Calculated properties

crystal	system	functional	remark	gain of s electrons in the atom's sphere (relative to the same atom without the defect)
a-InGaO (In:Ga = 1:5)	Ga atom (with a share of the trapped electrons; neighbours O at 1.93, 1.96 and 2.00 Å; nearest metal Ga at 2.62 Å; 1.3 Å from the defect) at an O vacancy (charge 0; the missing O was bonded to 1 In and 2 Ga; nearest metals Ga at 1.3 Å, Ga at 1.4 Å, In at 2.6 Å, Ga at 3.3 Å and In at 3.7 Å)	DFT-r2SCAN	a learned potential made the glass	0.07
amorphous oxide with a metal composition of In:Ga:Zn = 2:1:3	In atom (with a share of the trapped electrons; neighbours O at 2.09, 2.11, 2.17, 2.29 and 2.49 Å; nearest metal In at 2.72 Å; 2.26 Å from the defect) at an O vacancy holding one H (charge -1; as H on metal; the missing O was bonded to 2 In and 2 Zn; nearest metals In at 1.4 Å, In at 2.3 Å, Zn at 2.4 Å, Zn at 3.1 Å and Zn at 3.1 Å)	DFT-r2SCAN	a learned potential made the glass; it may ionize in a larger cell; metals trap two of the electrons, and in HSE06 such forms are almost never as stable as charge +1	0.08
amorphous In-Zn oxide (In:Zn = 1:3)	In atom (with a share of the trapped electrons; neighbours O at 2.21, 2.23, 2.27 and 2.42 Å; nearest metal Zn at 2.75 Å; 1.99 Å from the defect) at an O vacancy holding one H (charge -1; as H on metal; the missing O was bonded to 1 In and 3 Zn; nearest metals Zn at 1.3 Å, In at 2.0 Å, Zn at 2.1 Å, Zn at 2.3 Å and Zn at 3.1 Å)	DFT-r2SCAN	a learned potential made the glass; it may ionize in a larger cell; metals trap two of the electrons, and in HSE06 such forms are almost never as stable as charge +1	0.18
amorphous In-Zn oxide (In:Zn = 1:5)	Zn atom (with a share of the trapped electrons; neighbours O at 1.93, 2.00 and 2.05 Å; nearest metal Zn at 2.43 Å; 4.16 Å from the defect) at interstitial H (charge -1; as a hydroxyl; nearest metals Zn at 2.4 Å, Zn at 2.4 Å, Zn at 2.5 Å, Zn at 2.6 Å and Zn at 2.6 Å)	DFT-r2SCAN	a learned potential made the glass; it may ionize in a larger cell; metals trap two of the electrons, and in HSE06 such forms are almost never as stable as charge +1; includes a lasting rearrangement of the glass	0.09
amorphous In-Ga-Zn oxide (In:Ga:Zn = 1:3:6)	Zn atom (with a share of the trapped electrons; neighbours O at 1.85, 1.85 and 1.99 Å; nearest metal Ga at 2.83 Å; 2.65 Å from the defect) at an O vacancy (charge 0; the missing O was bonded to 4 Zn; nearest metals Zn at 1.6 Å, Zn at 1.8 Å, Zn at 1.9 Å, Zn at 2.6 Å and Ga at 3.5 Å)	DFT-r2SCAN	a learned potential made the glass	0.07
a-GaZnO (Ga:Zn = 5:1)	Ga atom (with a share of the trapped electrons; neighbours O at 1.92, 1.95 and 2.04 Å; nearest metal Ga at 2.52 Å; 1.59 Å from the defect) at an O vacancy (charge 0; the missing O was bonded to 2 Ga and 1 Zn; nearest metals Ga at 1.2 Å, Ga at 1.6 Å, Zn at 2.5 Å, Ga at 3.1 Å and Ga at 3.3 Å)	DFT-r2SCAN	a learned potential made the glass	0.13
amorphous In-Ga oxide (In:Ga = 1:1)	In atom (with a share of the trapped electrons; neighbours O at 2.05, 2.18, 2.19, 2.24 and 2.26 Å; nearest metal Ga at 2.80 Å; 2.08 Å from the defect) at an O vacancy (charge 0; the missing O was bonded to 3 In and 1 Ga; nearest metals Ga at 1.6 Å, In at 2.1 Å, In at 2.6 Å, In at 2.6 Å and Ga at 3.6 Å)	DFT-r2SCAN	a learned potential made the glass	0.05
a-InGaO (In:Ga = 1:2)	Ga atom (with a share of the trapped electrons; neighbours O at 1.86, 2.02 and 2.02 Å; nearest metal In at 2.64 Å; 4.79 Å from the defect) at interstitial H (charge -1; as a hydroxyl; nearest metals Ga at 2.4 Å, Ga at 2.5 Å, Ga at 2.8 Å, In at 2.9 Å and In at 3.2 Å)	DFT-r2SCAN	a learned potential made the glass; metals trap two of the electrons, and in HSE06 such forms are almost never as stable as charge +1; includes a lasting rearrangement of the glass	0.13
a-InGaO (In:Ga = 2:1)	In atom (with a share of the trapped electrons; neighbours O at 2.11, 2.14, 2.29, 2.37 and 2.38 Å; nearest metal In at 2.89 Å; 1.94 Å from the defect) at an O vacancy (charge 0; the missing O was bonded to 3 In; nearest metals In at 1.6 Å, In at 1.9 Å, In at 2.3 Å, In at 3.3 Å and In at 3.5 Å)	DFT-r2SCAN	a learned potential made the glass	0.06
a-InZnO (In:Zn = 5:1)	In atom (with a share of the trapped electrons; neighbours O at 2.20, 2.21, 2.23, 2.25 and 2.25 Å; nearest metal In at 2.78 Å; 2.31 Å from the defect) at interstitial H (charge -1; as a hydroxyl; nearest metals Zn at 2.2 Å, In at 2.3 Å, In at 2.6 Å, In at 2.8 Å and In at 3.4 Å)	DFT-r2SCAN	a learned potential made the glass; it may ionize in a larger cell; metals trap two of the electrons, and in HSE06 such forms are almost never as stable as charge +1	0.06
amorphous form of Ga2O3	Ga atom (with a share of the trapped electrons; neighbours O at 1.90, 1.93 and 1.96 Å; nearest metal Ga at 2.43 Å; 1.86 Å from the defect) at an O vacancy holding one H (charge -1; as H on metal; the missing O was bonded to 3 Ga; nearest metals Ga at 1.9 Å, Ga at 1.9 Å, Ga at 2.0 Å, Ga at 2.6 Å and Ga at 3.2 Å)	DFT-r2SCAN	a learned potential made the glass; metals trap two of the electrons	0.14
a-GaZnO (Ga:Zn = 1:1)	Ga atom (with a share of the trapped electrons; neighbours O at 1.86, 1.91 and 1.93 Å; nearest metal Zn at 2.43 Å; 1.45 Å from the defect) at an O vacancy (charge 0; the missing O was bonded to 1 Ga and 2 Zn; nearest metals Ga at 1.4 Å, Zn at 1.5 Å, Zn at 1.8 Å, Ga at 3.3 Å and Ga at 3.4 Å)	DFT-r2SCAN	a learned potential made the glass	0.09
a-GaZnO (Ga:Zn = 1:5)	Zn atom (with a share of the trapped electrons; neighbours O at 1.99, 2.15 and 2.16 Å; nearest metal Zn at 2.76 Å; 1.79 Å from the defect) at an O vacancy (charge 0; the missing O was bonded to 4 Zn; nearest metals Zn at 1.5 Å, Zn at 1.8 Å, Zn at 1.9 Å, Zn at 2.5 Å and Zn at 3.3 Å)	DFT-r2SCAN	a learned potential made the glass	0.09
amorphous oxide with a metal composition of In:Ga:Zn = 10:1:1	Ga atom (with a share of the trapped electrons; neighbours O at 1.91, 1.92 and 1.96 Å; nearest metal In at 2.80 Å; 1.59 Å from the defect) at an O vacancy with one H 3.3 Å away (charge -1; as H on metal; the missing O was bonded to 2 Ga and 1 Zn; the metals nearest to the vacant site are Ga at 1.6 Å, In at 2.0 Å, Ga at 2.2 Å, Zn at 3.3 Å and In at 3.7 Å)	DFT-r2SCAN	a learned potential made the glass; it may ionize in a larger cell; metals trap two of the electrons, and in HSE06 such forms are almost never as stable as charge +1; includes a lasting rearrangement of the glass	0.10
amorphous oxide with a metal composition of In:Ga:Zn = 5:1:3	In atom (with a share of the trapped electrons; neighbours O at 2.15, 2.17, 2.26 and 2.60 Å; nearest metal Zn at 2.61 Å; 3.01 Å from the defect) at interstitial H (charge -1; as a hydroxyl; nearest metals Zn at 2.4 Å, Zn at 2.5 Å, In at 2.7 Å, In at 3.0 Å and Zn at 3.1 Å)	DFT-r2SCAN	a learned potential made the glass; it may ionize in a larger cell; metals trap two of the electrons, and in HSE06 such forms are almost never as stable as charge +1	0.17
a-InZnO (In:Zn = 2:1)	In atom (with a share of the trapped electrons; neighbours O at 2.09, 2.16, 2.25 and 2.28 Å; nearest metal In at 2.84 Å; 1.96 Å from the defect) at an O vacancy (charge 0; the missing O was bonded to 4 In; nearest metals In at 1.4 Å, In at 2.0 Å, In at 2.4 Å, In at 2.8 Å and Zn at 3.7 Å)	DFT-r2SCAN	a learned potential made the glass	0.10
a-GaZnO (Ga:Zn = 1:2)	Zn atom (with a share of the trapped electrons; neighbours O at 1.90, 1.97 and 2.20 Å; nearest metal Zn at 2.37 Å; 2.38 Å from the defect) at interstitial H (charge -1; as a hydroxyl; nearest metals Zn at 2.4 Å, Zn at 2.4 Å, Ga at 2.5 Å, Zn at 2.9 Å and Zn at 3.1 Å)	DFT-r2SCAN	a learned potential made the glass; metals trap two of the electrons, and in HSE06 such forms are almost never as stable as charge +1; includes a lasting rearrangement of the glass	0.06
amorphous oxide with a metal composition of In:Ga:Zn = 5:1:6	In atom (with a share of the trapped electrons; neighbours O at 2.17, 2.17, 2.18 and 2.48 Å; nearest metal Zn at 2.59 Å; 2.36 Å from the defect) at an O vacancy holding one H (charge -1; as H on metal; the missing O was bonded to 2 In and 2 Zn; nearest metals Zn at 2.0 Å, In at 2.0 Å, Zn at 2.2 Å, In at 2.4 Å and Zn at 3.1 Å)	DFT-r2SCAN	a learned potential made the glass; it may ionize in a larger cell; metals trap two of the electrons, and in HSE06 such forms are almost never as stable as charge +1	0.22
amorphous oxide with a metal composition of In:Ga:Zn = 3:1:2	Ga atom (with a share of the trapped electrons; neighbours O at 1.90, 1.94 and 1.95 Å; nearest metal Zn at 2.49 Å; 1.61 Å from the defect) at an O vacancy with one H 3.6 Å away (charge -1; as H on metal; the missing O was bonded to 3 In and 1 Ga; the metals nearest to the vacant site are Zn at 1.5 Å, Ga at 1.6 Å, In at 2.5 Å, Zn at 2.8 Å and Zn at 3.5 Å)	DFT-r2SCAN	a learned potential made the glass; it may ionize in a larger cell; metals trap two of the electrons, and in HSE06 such forms are almost never as stable as charge +1	0.12
amorphous oxide with a metal composition of In:Ga:Zn = 3:2:1	Ga atom (with a share of the trapped electrons; neighbours O at 1.84, 1.91 and 1.96 Å; nearest metal Ga at 2.54 Å; 3.81 Å from the defect) at an O vacancy holding one H (charge -1; as H on metal; the missing O was bonded to 2 In and 2 Ga; nearest metals Ga at 1.7 Å, Ga at 1.9 Å, In at 2.9 Å, In at 3.4 Å and In at 3.4 Å)	DFT-r2SCAN	a learned potential made the glass; it may ionize in a larger cell; metals trap two of the electrons, and in HSE06 such forms are almost never as stable as charge +1; includes a lasting rearrangement of the glass	0.09